{"formula": "copper tungsten oxide Cu2W4O13", "sg": "#2", "case": "(1 0 1) slab", "xc": "r²SCAN", "remark": "perhaps lowered by a distortion", "surface formation energy [J/m^2]": 0.51}
{"formula": "Mg17Ga12", "sg": "I-43m", "case": "(110) surface", "xc": "r²SCAN", "workfunction [eV]": 3.74}
{"formula": "ordered Sn0.0625Ge0.25Si0.6875", "sg": "#216", "xc": "HSE06", "calculated minimum vertical gap between the valence and conduction bands [eV]": 0.80, "calculated band gap including spin-orbit coupling [eV]": 0.70}
{"formula": "Mg2CdO3", "sg": "P-3m1", "xc": "the study of doping limits (r2SCAN, against HSE06's band edges)", "n-type doping limit below the conduction band minimum [eV]": 0.36, "lowest Fermi level attainable by p-type doping, referenced to the VBM [eV]": 0.65}
{"formula": "lithium calcium aluminum nitride LiCaAlN2", "sg": "#2", "xc": "r²SCAN", "modulus of rigidity (G) [GPa]": 98, "Young modulus [GPa]": 231}
{"formula": "tau-Ta2Ni21B6", "xc": "r²SCAN", "bulk modulus B0 [GPa]": 262}
{"formula": "zirconium nitride Zr2N", "sg": "#141", "case": "face: (1 0 0)", "xc": "r²SCAN", "surface energy of the most stable (100) termination [J/m^2]": 1.80, "WF of the (100) termination with the lowest surface energy [eV]": 3.08}
{"formula": "KCu3Ni3Sc(P2O7)4", "sg": "#3", "xc": "r2SCAN+U", "bulk modulus B0 [GPa]": 126}
{"formula": "La7Hf", "sg": "Fm-3m", "case": "(111) surface", "xc": "LDA", "surface formation energy [J/m^2]": 0.87}
{"formula": "Nb4CrSi3", "sg": "I4/mcm", "xc": "r²SCAN", "ρ [g/cm^3]": 6.89, "decomposition energy ΔEd (compound minus competing phases) [meV/atom]": 2, "cohesive energy [eV per atom]": 6.04, "DOS at the Fermi level [per eV per atom]": 0.40}
{"formula": "barium thorium molybdenum antimonide Ba3Th3MoSb2", "sg": "#189", "case": "(11-20) slab", "xc": "GGA-PBEsol", "surface formation energy [J/m^2]": 0.61}
{"formula": "LiBa24Sb6I29", "sg": "C2/m", "case": "(20-1) surface", "xc": "r²SCAN", "remark": "may be polar", "surface formation energy [J/m^2]": 0.16}
{"formula": "cesium rhodium oxide CsRh3O6", "sg": "#63", "xc": "r²SCAN", "remark": "the magnetic order is undecided", "largest site-resolved magnetic moment [μ_B]": 0.11, "magnetisation μ0M [T]": 0.04, "magnitude of the spin polarisation of the Fermi-level density of states [%]": 50, "ferromagnetic stabilization energy relative to the lowest competing magnetic order [meV per magnetic atom]": 2}
{"formula": "CuTaO3", "sg": "R-3c", "case": "(10-11) surface", "xc": "r²SCAN", "surface formation energy [J/m^2]": 0.90}
{"formula": "Ta5Nb3C4", "sg": "P3m1", "xc": "r²SCAN", "modulus of rigidity (G) [GPa]": 138, "Young modulus [GPa]": 352}
{"formula": "Ag4AuRu3(SO4)8", "sg": "P-1", "xc": "HSE06", "atomic volume [A^3/atom]": 13.8}
{"formula": "K3Gd(BO3)2", "sg": "#62", "xc": "r²SCAN", "remark": "the magnetic order is undecided", "largest site-resolved magnetic moment [μ_B]": 6.87, "magnetisation μ0M [T]": 0.00, "ferromagnetic stabilization energy relative to the lowest competing magnetic order [meV per magnetic atom]": 0.0}
{"formula": "Ni8MnO9", "sg": "P-31m", "xc": "r2SCAN+U", "calculated band gap [eV]": 2.77}
{"formula": "PrSc7Hf8N16", "sg": "C2/m", "xc": "r²SCAN", "enthalpy of formation [eV per atom]": -2.03}
{"formula": "MgAl2SiN4", "sg": "#121", "case": "(1 1 0) slab", "xc": "r²SCAN", "surface formation energy [J/m^2]": 2.37}
{"formula": "Ba3PaTa5O18", "sg": "P321", "case": "element: O", "xc": "r²SCAN", "surface V_O formation energy [eV]": 5.75}
{"formula": "LiInHfZrS6", "sg": "#15", "case": "Cu interstitial defect (Cu_i)", "xc": "r2SCAN+rVV10", "remark": "may include the filling of a band", "Cu binding energy (one added atom) [eV]": 0.09}
{"formula": "barium lanthanum aluminum oxide Ba2La3Al2O9", "sg": "#139", "xc": "r²SCAN", "bulk modulus B0 [GPa]": 122}
{"formula": "BaNiP2O7", "sg": "#2", "xc": "r2SCAN+U", "net magnetization [μ_B/atom]": 0.00}
{"formula": "nickel aluminum phosphide Ni2AlP", "sg": "#14", "xc": "r²SCAN", "modulus of rigidity (G) [GPa]": 77, "Young modulus [GPa]": 199}
{"formula": "titanium nitride Ti5N2", "sg": "#15", "case": "H interstitial defect (H_i)", "xc": "r²SCAN", "H binding energy (one added atom) [eV]": 0.76, "volume change on inserting one H atom [Å3]": 0.8, "difference in total cell magnetic moment (with minus without one interstitial H atom) [μ_B]": 0.00}
{"formula": "cadmium indium tin phosphide CdIn2SnP4", "sg": "#121", "xc": "r2SCAN+rVV10", "modulus of rigidity (G) [GPa]": 32, "Young modulus [GPa]": 84}
{"formula": "PtRuP8F24", "sg": "#35", "case": "(0 1 1) slab", "xc": "r2SCAN+rVV10", "surface formation energy [J/m^2]": 0.10}
{"formula": "Mn-Ir compound MnIr4", "sg": "#87", "xc": "r²SCAN", "largest site-resolved magnetic moment [μ_B]": 3.54, "magnetisation μ0M [T]": 0.00, "magnitude of the spin polarisation of the Fermi-level density of states [%]": 0.00, "ferromagnetic stabilization energy relative to the lowest competing magnetic order [meV per magnetic atom]": -109}
{"formula": "Ag24(AsO4)7(PO4)", "sg": "#146", "xc": "HSE06", "enthalpy of formation [eV per atom]": -0.73}
{"formula": "sodium aluminum germanide Na5Al32Ge4", "sg": "#99", "xc": "r2SCAN+rVV10", "bulk modulus B0 [GPa]": 55}
{"formula": "NdTiO3Cl", "sg": "#12", "xc": "HSE06", "atomic volume [A^3/atom]": 15.9}